## Al2 In4 Sr3 (0 1 0) (C2/m), 9.7 Å film
vdW-DF results
remark: doubtful: it includes the strain energy of another functional's geometry
surface formation energy: 0.67 J/m²

## HfZr3CN3 (P4mm), (110) surface, 4.6 Å film
HISS results
calculated bandgap: 0.00 eV

## Au1 P1 Sr1 (Immm)
r²SCAN+SOC results
density of states within about 0.2 eV of the Fermi energy: 0.050 states/eV per atom

## Bi1 S3 Sb3 Te3 (Pm)
PET-MAD-S 1.6 (machine-learned potential) results
remark: doubtful: it includes the strain energy of another functional's geometry
formation energy: -0.21 eV/atom

## Pd1 V1 (1 0 0) (Pnma), 9.2 Å film
HSE results
work function φ: 4.23 eV

## Ca1 Cl6 Cs1 Mn1 (C2), iodine substituting for chlorine (site 1 of 3), 1 in 18
HSE results
substitutional energy: 0.91 eV

## Cu2 S1 Si1 Te3 Zn1 (Cm), arsenic substituting for tellurium (site 1 of 2), 1 in 12
HSE results
remark: doubtful: the run may have ended in a false, metastable or unconverged electronic or spin state
calculated maximum gap around the Fermi energy: 1.228 eV
calculated HOMO-LUMO energy gap ΔE_HL: 0.000 eV

## O4 Pt1 Ti1 (I41md), nitrogen substituting for oxygen (next to 2 Pt and 1 Ti), 1 in 24
r²SCAN+D3(BJ)-ATM results
substitutional energy: 3.02 eV

## V8Mo3WNi4 (I4/mmm)
BEEF-vdW results
remark: doubtful: it includes the strain energy of another functional's geometry
E_mix (ref. V2MoNi and V2WNi, both P4/mmm): 0.067 meV/atom

## Ge3 Mo1 Nb4 (1 0 1) (I4/mcm), 4.5 Å film
HSE results
calculated bandgap: 0.00 eV

## Ag1 Mg2 Y3 (P4/mmm), neutral magnesium-on-yttrium antisite defect (14-fold site), 24-atom cell
HSE12s results
density of states within about 0.4 eV of the Fermi energy: 0.709 states/eV per atom

## ordered PbSe0.4Te0.6 (R-3m)
GGA-PBEsol results
remark: doubtful: it relaxed to a cell whose proportions differ from the given one's by over 8%
V/N: 31.3 Å³/atom

## UPtGa (P-62m)
GGA-PBEsol results
density of states within about 0.4 eV of the Fermi energy: 1.820 states/eV per atom
spin polarization P close to the Fermi level: 67.62 %
maximum spin magnetic moment on a single atom: 1.755 μ_B

## Al2 Mn1 Re3 (Amm2)
r²SCAN results
V/N: 13.6 Å³/atom

## Bi2 Pd9 Zn1 (P4/mmm)
r²SCAN results
density of states within about 0.4 eV of the Fermi energy: 0.466 states/eV per atom

## ordered Ta0.375Nb0.625P (Amm2), molybdenum substituting for niobium (site 3 of 4), 1 in 10
PET-MAD-S 1.6+D3(BJ) (machine-learned potential) results
substitutional energy: 1.00 eV